Calculated properties

| Compound | Symmetry | Case | Method | Remark | Result |
|---|---|---|---|---|---|
| monoclinic HfO2 | P21/c | Si on Hf's site next to Si on Hf's site, net spin 1 μB at charge +1 and 0 μB at charge 0 | r²SCAN | such energies were too low in their lab check | Eem^vert (e⁻ capture, initial q = +1) 2.82 eV |
| Si (silicon) | - | N_Si–Sn_Si, M_tot = 0 μ_B at q = +1, M_tot = 1 μ_B at q = 0 | DD-r2SCAN | such values missed their lab check | Eem^vert (e⁻ capture, initial q = +1) 0.40 eV; vertical optical transition energy for electron ionization at q = 0 0.87 eV; vertical emission energy for radiative capture of a hole by the defect in charge state 0 0.28 eV; E_opt (vertical), hole photoionization to the valence band from charge +1 0.75 eV |
| GaN (gallium nitride) | - | Ge_Ga–V_Ga, M_tot = 3 μ_B at q = +1, M_tot = 2 μ_B at q = 0 | HSE | the spin is unsure; such energies were too low in their lab check | Eem^vert (e⁻ capture, initial q = +1) 1.76 eV; vertical optical transition energy for electron ionization at q = 0 2.82 eV; vertical emission energy for radiative capture of a hole by the defect in charge state 0 0.39 eV; E_opt (vertical), hole photoionization to the valence band from charge +1 1.45 eV |
| rutile titanium dioxide | P42/mnm, #136 | Mo_Ti center, M_tot = 1 μ_B at q = +1, M_tot = 2 μ_B at q = 0 | DD-r2SCAN | depends on the cell's size; such values missed their lab check | Eem^vert (e⁻ capture, initial q = +1) 0.13 eV; vertical optical transition energy for electron ionization at q = 0 1.83 eV |
| m-zirconia | - | Ir_Zr center, M_tot = 4 μ_B at q = +3, M_tot = 3 μ_B at q = +2 | HSE | the spin is unsure; such energies were too low in their lab check | Eem^vert (e⁻ capture, initial q = +3) 3.81 eV |